Simulation summary

Within PBE, ordered Si0.625Ge0.375 (P-43m, cubic) (remark: doubtful) is found to have an enthalpy of mixing ΔH_mix with respect to pure Fd-3m germanium and Fd-3m silicon of 20.05 meV/atom.